Simulation summary

According to rVV10, U3Ga5 in Cmmm, no. 65 has a bulk modulus B0 of 96 GPa. According to rMS-RPBEl, a Sb_Cd center (next to 4 Te) in Cd4STe3 in Pmm2, no. 25 (1 of 16 replaced) (remark: doubtful: the moment doesn't fit the electron count, so bands are partly filled on this k-mesh) has a calculated largest eigenvalue gap in the neighborhood of the Fermi level of 0.601 eV and a calculated energy separation between the highest filled and lowest empty states of 0.000 eV. At the PBEsol level, NiAs-type AlP shows a mean density of states in a window of roughly ±0.4 eV centred on EF of 0.192 states/eV per atom. At the r2SCAN level, SrPdIn2Ga2 in Cmc2_1, no. 36 shows a mean density of states in a window of roughly ±0.4 eV centred on EF of 0.366 states/eV per atom, a modulus of rigidity (Hill average) of 26.44 GPa, a Young's modulus (Voigt–Reuss–Hill average) of 68.70 GPa, a mixing energy relative to SrPdIn4 and SrPdGa4 in the Cmcm structure of 36.13 meV per atom, a Poisson's ratio νH in the Hill approximation of 0.299 and a vL (polycrystal) of 3.640 km s⁻¹. At the r2SCAN+rVV10+SOC level, a V_N^0 center (site 3 of 5) in Ga2Al4N5As in Cm, no. 8 (24-atom cell, chemical potentials of the pure elements) (remark: doubtful: it includes the strain energy of another functional's geometry) shows a ΔEf of 2.78 eV. According to PBEsol, the Ba2MgAsSb (100) surface in Cmc2_1, no. 36 (9.5 Å thick film) has an EA of 2.79 eV. According to v2-sregTM, the AlP3 (10-11) surface in R-3m, no. 166 (10.2 Å thick film) has an EA of 4.01 eV. According to r2SCAN, a two-dimensional structure of TiP2O6F2 in P-3, no. 147 (2-layer slab) has a calculated band-gap energy of 3.57 eV.